First-principles data

Calculations on the Fe<sub>Si</sub> defect in 3C-silicon carbide [F-43m, #216] (3C phase, S = 5/2 center with net charge -1 e, local symmetry close to T<sub>d</sub>) with r2SCAN on HSE06 geometries yield a total spin population on the C atoms of 0.94 electrons, a total spin population on the Fe atoms of 3.74 electrons and a total spin population on the Si atoms of 0.32 electrons.
Calculations on the reaction SiH3(NSi2H6) → SiH3* + NSi2H6* (dissociative adsorption) on bare HfO<sub>2</sub>(-111) (monoclinic) (simulation cell of area 1.31 nm²) with r2SCAN+rVV10 (remark: charges from the smooth valence density) yield a Σq_Bader over the gas-derived atoms at the TS of 0.12 e and a summed Bader charge of the atoms from the gas phase in the adsorbed-product state of 0.18 e.
Calculations on the Σ3 (112)[1-10] symmetric tilt grain boundary in fcc Ir (tensile loading along the GB normal, 0 K, lateral cell constrained, 32 sites, minimum in-plane width 2.7 Å, GBs 13 Å apart, E<sub>cut</sub> = 450 eV, strain referred to the clean bicrystal length) with r²SCAN yield an Ir–Ir distance across the most strained bond at 0% strain of 2.78 Å and a largest void radius at 0% strain (measured to the nearest nucleus) of 2.0 Å.
With PBE0-D3(BJ)/SMD//B3LYP-D4 with no outer waters, we obtain for the aqueous equilibrium [Ce(H2O)9]⁴⁺ + SO4²⁻ ⇌ [Ce(SO4)(H2O)7]²⁺ + 2 H2O (ligand, in any protonation state: sulfate) (remark: the same calculation in ωB97M-V/SMD missed its lab check; the method's mean absolute error on like measurements is 10.0 log units) a decadic logarithm of the complexation constant at 25 °C of 22.8.
With DD-PBE0 on HSE06 geometries, we obtain for the Ga<sub>As</sub>-S<sub>As</sub> complex in cubic gallium arsenide (charge +1, spin 1, about Cs symmetry, nucleus: Ga with 1 Ga at 2.39 Å, 2 As at 2.47 Å and 1 S at 2.50 Å, 2.39 Å from the atom with the most spin) (remark: the ground state is unsure; the isotropic part lacks core polarization) a gallium-69 contact hyperfine constant of -65.3 MHz and an axial hyperfine coupling constant b of ⁶⁹Ga (with A∥ = a + 2b) of 1.89 MHz.
With HSE, we obtain for the Mo<sub>Ge</sub> defect in germanium-I (at the measured lattice, charge 0, spin 1, about Td symmetry, nucleus: Ge with 4 Ge at 2.45 Å, 4.03 Å from the atom with the most spin, mean of 12 alike) a N↑ − N↓ in the atom's Voronoi cell of 0.010 electrons, a net s-electron spin within the atom's projector augmented-wave sphere of 0.003 electrons, an atomic p spin population ρ<sub>p</sub> (PAW sphere) of 0.005 electrons and a d-orbital spin population in the atom's PAW sphere of -0.001 electrons.
With HSE06 (relaxed in HSE06), we obtain for an O vacancy holding one H in amorphous In-Ga-Mg oxide (In:Ga:Mg = 1:1:1) (mean over sites, Fermi level at the conduction band minimum, against ½O2 and ½H2) (remark: a learned potential made the glass; not checked against measurements; some of its traps are shallow in r2SCAN, and may ionise in a larger cell) a charged-state formation energy (q = -1) of 4.14 eV.
Calculations on a surface O atom (bonded to 2 La, and to Zr of the adsorbate; 0.3 Å below the adsorbate-free surface's top heavy atom) beside the adsorbed product of the step O-H* + Zr(NMe2)4 → O-Zr(NMe2)3* + HNMe2 on hydroxylated hexagonal La<sub>2</sub>O<sub>3</sub>(0001) surface at a coverage of 10.0 OH nm⁻² (coverage = 0.83/nm2) with r2SCAN ΔSCF on r2SCAN+rVV10 geometries (remark: its lab check passed, but had no case like this; one of several forms of this termination; the surface is metastable, as it has a lower form; the substrate's O line converged slowly; the product may have lower forms) yield an initial-state O 1s chemical shift referenced to the substrate signal of 0.06 eV.
Calculations on a Ga atom (in Cl3Ga; bonded to 3 Cl, and to Ge of the surface) of reacted GaCl3 (inserted into a surface Ge-Si bond) on H-terminated Si<sub>0.5</sub>Ge<sub>0.5</sub>(100)-(2×1) (one H per dimer atom) (coverage = 0.82/nm2) with HSE06 ΔSCF on r2SCAN+rVV10 geometries (remark: its lab check passed, but had no case like this; one random arrangement of the alloy; its calibration, in a metal, may not carry over; other products may be lower) yield an E<sub>B</sub>(Ga 2p3/2) (adsorbate-free surface E<sub>vac</sub> = 0, calibrated to one experimental line) of 1122.52 eV.
With DD-PBE0, we obtain for an O vacancy in amorphous In-Mg-Zn oxide (In:Mg:Zn = 3:1:2) (remark: a learned potential made the glass; not checked against measurements) a σ(E<sub>m</sub>,min) over sites, single vacancy hop, q = +2 of 0.31 eV.
With DD-PBE0 on r2SCAN+rVV10 geometries, we obtain for CaTiO<sub>3</sub> (perovskite, 8 f.u. cell, 1 Sr in place of Ca, 1 Zr in place of Ti) (one special quasirandom structure, stress-free, space group P1) (remark: not checked against measurements) a calculated bandgap energy of 4.0 eV.
With r2SCAN+rVV10 on r2SCAN geometries, we obtain for one impact of a neutral 35 eV Ar atom on reconstructed β-Si<sub>3</sub>N<sub>4</sub>(0001) surface, free of adsorbates (perpendicular impact, aimed 1.78 Å laterally from a N atom 0.8 Å beneath the top and 0.46 Å from a Si atom 1.9 Å beneath the top, 0 K slab, at the instant of greatest force on the projectile) (remark: not checked against measurements; one trajectory, not a mean) a potential energy referenced to the undisturbed surface and a distant projectile of 18.87 eV.
Calculations on the reaction Ru(C6H6)(tmm)* → Ru(cyclo[CCHCHCHCHCH])(tmm)* + H* on Ru(0001) precovered with 3.1 tmm per nm² (1.59 nm² cell, tmm: trimethylenemethane) with rev-vdW-DF2 (remark: the barrier may be too high, as the path starts above the reactants' lowest state) yield a stretched C-H bond length in the TS geometry (bond breaking) of 1.57 Å, a magnitude of the TS imaginary frequency with the slab atoms held fixed of 823 cm^-1, a net charge on the adsorbate at the saddle point (Bader partitioning) of -0.26 e and a zero-point energy correction to the forward activation energy of -0.17 eV.
Calculations on a free-standing (011) film of 8 cation layers cut from polar orthorhombic (Pca21) ZrO2 (polar axis c, with 1 × (O replaced by N on the positive face and O replaced by F on the negative face) per 38 Å² cell) with PBEsol on r2SCAN+rVV10 geometries (remark: not checked against measurements; the bare film is only metastable) yield an energy change from the bare film (per pair of charges put on the faces, taking up HF and NH3 and giving off H2O, negative if favorable) of 0.034 eV.
Calculations on an O atom (bonded to 1 In and 2 Ga at 1.84 to 2.15 Å) in amorphous ternary oxide containing indium and gallium in a mole ratio of 1 to 1 (quenched sample no. 7, free of defects) with HSE06 on r2SCAN geometries (remark: such values missed their lab check; a learned potential made the glass) yield a ¹⁷O quadrupole coupling C_Q (eQV_zz/h) of 5.46 MHz.
With LC-ωPBE-D3(BJ)/SMD//B3LYP-D4, we obtain for the aqueous oxidation of the Si-Si bond of SiH(NH2)2-SiH3 (a cluster model of silicon-rich nitride) by HO2⁻ (stepwise oxidation mechanism, 3 additional explicit waters, etchant concentration 1 mol/L) (remark: this method missed its lab check; the change with temperature is unreliable; probably overstates the barrier, as another protonated group would leave first) a log10 k (Eyring, per bond, k in s⁻¹, 80 °C, 1 M etchant) of 3.1.
With ωB97X-D3(BJ), we obtain for the product complex of the gas-phase ligand exchange Mo(CH2CHCH2)Cp(CO)2 + SiH2I2 → MoCpI(CO)2 + SiH2ICH2CHCH2 (singlet) a Si–C distance (bond formed in the reaction) of 1.87 Å and a MBO(Si–C) for the bond formed during the reaction of 1.05.
Calculations on a surface Ta atom (bonded to 5 O, and to O of the adsorbate; 3.8 Å below the adsorbate-free surface's top heavy atom) beside intact adsorbed MeOH on amorphous Ta<sub>2</sub>O<sub>5</sub> with 4.7 OH groups/nm² (coverage = 0.79/nm2) with PBEsol ΔSCF on r2SCAN+rVV10 geometries (remark: its lab check passed, but had no case like this; one small patch, and a learned potential made the glass; the surface is metastable, as it has a lower form; its calibration, in a metal, may not carry over; less sure for a transition metal in a compound) yield an E<sub>B</sub>(Ta 4f7/2) (adsorbate-free surface E<sub>vac</sub> = 0, calibrated to one experimental line) of 30.28 eV.
Calculations on tantalum carbide (TaC) [Fm-3m, #225] (under (001)[110] shear, all other stress components relaxed) with r²SCAN (remark: past the first instability in r2SCAN) yield a lowest phonon frequency at 21% shear strain (small-supercell wavevectors, translational modes excluded, negative if imaginary) of -1.26 THz and a lowest phonon frequency at 24.5% shear strain (small-supercell wavevectors, translational modes excluded, negative if imaginary) of -2.19 THz.
With r2SCAN+rVV10, we obtain for wurtzite AlN doped with 25% Fe on the cation sites (fully relaxed, single Al<sub>36</sub>Fe<sub>12</sub>N<sub>48</sub> SQS) (remark: not checked against measurements; an electronic state is unsure) an a-axis length of 3.140 Å and a c-axis length of 5.023 Å.
With detailed balance with unit sticking on r2SCAN+rVV10//rev-vdW-DF2, we obtain for CH<sub>3</sub>CCH* on Al-terminated Ni<sub>2</sub>Al<sub>3</sub>(10-11) (remark: the same calculation in rev-vdW-DF2 missed its lab check on binding energies) a log10 of the desorption rate constant in s⁻¹ at 200 °C of -11.7, a log10 of the desorption rate constant in s⁻¹ at 300 °C of -6.6 and a log10 of the desorption rate constant in s⁻¹ at 400 °C of -3.0.
Calculations on an H atom (neighbours Ga at 1.76 Å (which has 4 O), In at 1.84 Å (5 O); nearest O at 2.30 and 2.33 Å) at an O vacancy with one H 3.4 Å away (charge 0; as H on metal; the missing O was bonded to 2 In and 2 Ga; the metals nearest to the vacant site are Ga at 1.9 Å, In at 2.0 Å, Zn at 2.2 Å, Ga at 2.9 Å and Zn at 3.7 Å) in a-In–Ga–Zn–O with cation ratio In:Ga:Zn = 3:2:1 with HSE06 on r2SCAN geometries (remark: not checked against measurements; a learned potential made the glass; this form is never the stable one in HSE06) yield an isotropic hyperfine coupling a<sub>iso</sub>(¹H) of 24.2 MHz, an A<sub>min</sub>(¹H) (hyperfine principal value of smallest magnitude) of 22.4 MHz, a principal value of A(¹H) with the second-largest magnitude of 23.0 MHz and a largest-magnitude principal value of the ¹H hyperfine tensor of 27.1 MHz.
Calculations on a wurtzite-phase Zn<sub>0.67</sub>Mg<sub>0.33</sub>O (0001) layer between two grounded Ti (0001) contacts (8 cation planes thick, ordered alloy with zigzag chains of the rarer cation, hcp Ti strained to fit the film, single domain, at the interface that the polarization points away from) with r2SCAN+rVV10 (remark: not checked against measurements; an electrode reconstructed; an interface reacted) yield a distance between the film's outermost cation plane and the first electrode plane of 2.64 Å, a vertical buckling in the electrode's terminating layer at the interface of 1.73 Å, an areal charge density σ of the nearer electrode half from Bader analysis of 16.22 e/nm², an average Bader charge of the film's outermost O atoms of -1.43 e and a maximum O–cation rumpling at the film's termination (positive for O outward) of 2.86 Å.
Calculations on zinc-blende-type GaN alloyed with Li and Si at cation fractions of 8.33% and 16.7%, respectively (fully relaxed, single Ga<sub>36</sub>Si<sub>8</sub>Li<sub>4</sub>N<sub>48</sub> SQS) with r2SCAN+rVV10 (remark: not checked against measurements) yield an a-axis length of 4.433 Å.